B2 C2 Y1 (space group P4/mbm) | r2SCAN | minimum plasma frequency over polarization directions: 5.19 eV | fraction of incident solar radiation absorbed by a flat surface: 48 % | plasmonic figure of merit −ε′/ε″ at 633 nm: 0.03 | optical reflectance for 633 nm light: 43 % | daylight transmittance at a film thickness of 10 nm: 65 % | polarization contrast in reflectance at 633 nm: 22 points
Ca1 Cd2 Mg2 (space group P4/mbm), wavelength: 633, thickness: 10 | PBE | minimum plasma frequency over polarization directions: 4.59 eV | optical reflectance for 633 nm light: 82 % | plasmonic figure of merit −ε′/ε″ at 633 nm: 1.93 | lightness L*: 92 | a* (CIE 1976 L*a*b*): -1 | colour coordinate b*: 7
Al1 Ba1 Pd1 (space group P4/nmm), wavelength: 633, thickness: 10 | PBEsol | minimum plasma frequency over polarization directions: 1.93 eV | optical reflectance for 633 nm light: 68 % | plasmonic figure of merit −ε′/ε″ at 633 nm: 0.74 | lightness L*: 84 | a* (CIE 1976 L*a*b*): 1 | colour coordinate b*: 9
K2Ba2Pt (space group R-3m), wavelength: 633, thickness: 10 | r2SCAN | minimum plasma frequency over polarization directions: 2.71 eV | width of the transparency window above the lowest plasmon: 0.00 eV | optical reflectance for 633 nm light: 50 % | plasmonic figure of merit −ε′/ε″ at 633 nm: 0.75 | lightness L*: 72 | a* (CIE 1976 L*a*b*): -4